The reaction In(CH3COO)2* + F* → In vacancy + InF(CH3COO)2(g) at a top In atom (originally bonded to 3 O and 3 F) on fluorinated bixbyite In2O3(111), with 3.4 F per nm² (1.78 nm² cell) was studied in RPBE//r2SCAN+rVV10 (remark: not checked against measurements; a state may be metastable), where its E_des of the etch product equals 2.11 eV.
Within harmonic transition-state theory on r2SCAN+rVV10//rev-vdW-DF2, the reaction TaH3(cyclo[CCHCHCHCH])(Cp)* → TaH3(Cp)* + cyclo[CCHCHCHCH]* on N-terminated ε-TaN(10-11) (remark: the same calculation in rev-vdW-DF2 missed its lab check on barriers; the saddle has no imaginary mode on a rigid slab; the barrier may be too low, as DFT didn't follow the whole path) is found to have a log10 of the reverse reaction rate per site in s⁻¹ at unit coverages and 300 °C of -1.1.
Within HSE06, a missing magnesium atom paired with aluminum incorporated on the magnesium sublattice in periclase (MgO) (global-minimum configuration found for each charge state) (remark: the supercell may bias an open shell's anisotropy; not checked against measurements) is found to have a min. slope of formation energy vs. (001) biaxial tensile strain across orientational variants of the defect, charge 0 of 31 meV/%, a maximum dE_f/dε over defect orientations for biaxial tensile strain in the (001) plane, charge state 0 of 41 meV/%, a strain derivative of the defect formation energy for uniaxial stress along [110] (tensile strain positive), charge state 0, minimum over defect orientations of 1 meV/% and a strain sensitivity of the defect formation energy under [110] uniaxial tensile stress, signed maximum over orientations (q = 0) of 28 meV/%.
Within HSE06+D3(BJ), a near-interfacial H_i defect in the a-HfO2/single-layer MoS2 heterostructure (interface 2, 0.4 Å deep in monolayer MoS2, binds 1 O when in charge state +1 and 1 S when in charge state -1) (remark: one site in one model) is found to have an integrated spin density in charge state -1 of 0.00 μ_B, a H–S bond length, the shortest bond of the H atom, in charge state -1 of 1.400 Å and an intrinsic atomic orbital charge, H atom, q = -1 of 0.00 e.
Within LAK on r2SCAN geometries, a Ga atom (bonded to 4 O; 3.24 Å from the defect) at interstitial H (charge -1; as a hydroxyl; nearest metals Ga at 2.5 Å, In at 2.6 Å, In at 2.7 Å, Zn at 2.8 Å and In at 2.8 Å) in amorphous In-Ga-Zn oxide (In:Ga:Zn = 3:1:1) (remark: such values missed their lab check; a learned potential made the glass; it may ionize in a larger cell; metals trap two of the electrons, and in HSE06 such forms are almost never as stable as charge +1) is found to have a gallium-71 quadrupolar coupling C_Q of -17.1 MHz.
Within HSE06 on r2SCAN geometries, an O atom (bonded to 3 In and 1 Zn; 2.96 Å from the defect) at an O vacancy (charge 0; the missing O was bonded to 3 In and 2 Zn; nearest metals In at 1.5 Å, In at 2.3 Å, In at 2.4 Å, Zn at 2.4 Å and Zn at 2.5 Å) in a-In–Ga–Zn–O with cation ratio In:Ga:Zn = 4:1:1 (remark: such values missed their lab check; a learned potential made the glass) is found to have a ¹⁷O quadrupolar coupling constant C_Q of -2.12 MHz.
the elementary step Al(CH3)3Cl* + * → Al(CH3)2Cl* + CH3* on Ni(111) was studied in harmonic transition-state theory on rev-vdW-DF2 (remark: this method missed its lab check on barriers; a bond is so stretched that an adsorbate may be little more than its pieces; a pose with a barely broken bond is lower; only an estimate, as no saddle converged), where its log10 of the reverse reaction rate per site in s⁻¹ at unit coverages and 300 °C equals 8.2.
Within r2SCAN+rVV10, Ba-deficient perovskite BaZrO3 with 1 Ba-site vacancy and 2 Ba-site Nd per 8 f.u. (most stable configuration found, relaxed to zero stress, Pmm2, apc ≤ bpc ≤ cpc) (remark: this method missed its lab check; the cell is polar, so this may be a frozen ferroelectric's response) is found to have a soft-mode frequency along the a axis of 84 1/cm, a polar soft-mode frequency ωSM along b of 229 1/cm, a c-axis soft-mode frequency of 48 1/cm, a relative weight of the soft mode in the phonon part of the permittivity (E ∥ a) of 0.11, a fractional soft-mode contribution to ε_ion along b of 0.20 and a soft-mode share of the c-axis lattice permittivity of 0.20.
Within LC-ωPBE-D3(BJ)/SMD//B3LYP-D4, the aqueous cleavage of the Si-O bond of Si(OH)3-OSO2OH (a cluster model of SiO2 in sulfuric acid) by H3PO4 with H3O⁺ (1 M pre-complexed etchant, +3 explicit H2O, associative route) (remark: this method missed its lab check) is found to have a Gibbs free energy change from the separated reactants to the product complex at 25 °C of -13.2 kJ/mol.
Within r2SCAN, hafnium incorporated on the aluminum sublattice paired with germanium incorporated on the aluminum sublattice in corundum (Al2O3) (global-minimum configuration found for each charge state) (remark: not checked against measurements) is found to have an algebraically smallest eigenvalue of Pij, the elastic dipole tensor, in the 0 charge state (positive if the crystal expands) of 27.0 eV, an intermediate principal elastic dipole component, charge 0 (sign convention: positive = expansive) of 33.9 eV and a largest principal value of the elastic dipole tensor in charge state 0 (positive for lattice expansion) of 33.9 eV.
The etch step *Ru + *Br → RuBr(g) (the Ru is an adatom, and takes Br from the terrace) on Br-covered RuAl(110) (1.0 Br/nm² on the terrace) (1.00 nm² surface cell) was studied in rev-vdW-DF2//r2SCAN+rVV10 (remark: not checked against measurements; its electronic state is in doubt; r2SCAN+rVV10's magnetism here may be an artefact), where its ΔE‡ equals 0.17 eV and its barrier for the reverse step, starting from the adsorbed products equals 0.34 eV.
Within r2SCAN with HSE06 band edges + a hydrogenic model with r2SCAN's band mass, Br on As's site in Ga7AlAs8 (space group F-43m) (an ordered alloy, on the 16e site with 4 Ga neighbours at a mean 2.46 Å, in the growth that favours it most, with chemical potentials relative to the elements of -1.56 eV for Br and -0.9 eV for As) (remark: not checked against measurements) is found to have an energy of formation for net charge +1 with the electron chemical potential at the VBM of 1.86 eV and an energy of formation for net charge 0 with the electron chemical potential at the VBM of 3.33 eV.
Within r2SCAN+rVV10, a c-ZrO2 (100) slab in vacuum (Fm-3m, 6 cation layers) (after adsorption of 1 H2O per 26 Å² on each of the two surfaces) (remark: not checked against measurements; the film left that phase as it relaxed, and what it became depends on the search) is found to have an avg. cation Bader charge, cation layer no. 1 from surface, avg. of both faces of 2.66 e, an avg. cation Bader charge, cation layer no. 2 from surface, avg. of both faces of 2.68 e and an avg. cation Bader charge, cation layer no. 3 from surface, avg. of both faces of 2.68 e.
Within HSE06 on r2SCAN geometries, an H atom (neighbours Zn at 1.80 Å (which has 4 O), In at 1.97 Å (5 O), In at 2.34 Å (5 O); nearest O at 2.27 and 2.35 Å) at an O vacancy holding one H (charge 0; as H on metal; the missing O was bonded to 1 In, 2 Ga and 1 Zn; nearest metals Ga at 1.8 Å, In at 1.9 Å, Zn at 2.6 Å, Ga at 2.6 Å and In at 3.6 Å) in a-In–Ga–Zn–O with cation ratio In:Ga:Zn = 1:2:1 (remark: a learned potential made the glass; this form is never the stable one in HSE06) is found to have a spin-up minus spin-down s-electron count in the atomic PAW sphere of 0.026 electrons.
Mg on B's site next to interstitial H in BN (space group F-43m) (charge 0, atom: N with 1 H at 0.99 Å, 3 B at 1.59 to 1.60 Å and 1 Mg at 1.84 Å, 1.0 Å from the defect) was studied in r2SCAN ΔSCF (remark: such values missed their lab check), where its N 1s core-level shift relative to the perfect crystal equals 0.65 eV, its N 1s BE shift due to initial-state effects, relative to the perfect lattice equals 0.47 eV and its final-state contribution to the N 1s core-level shift relative to the perfect crystal equals 0.18 eV.
One impact of a neutral 25 eV He atom on bare W(100) surface (0° off-normal, 0 K slab, initial line of flight 1.45 and 1.70 Å from two W atoms of the top layer, depth z positive into the slab from the outermost host atom) was studied in r2SCAN molecular dynamics (remark: one trajectory, not a mean), where its r(projectile–nearest atom) at t = 0.4 fs equals 3.49 Å, its r(projectile–nearest atom) at t = 2.3 fs equals 2.91 Å, its r(projectile–nearest atom) at t = 4.1 fs equals 2.37 Å, its r(projectile–nearest atom) at t = 6 fs equals 1.90 Å, its r(projectile–nearest atom) at t = 8 fs equals 1.57 Å and its r(projectile–nearest atom) at t = 10.1 fs equals 1.51 Å.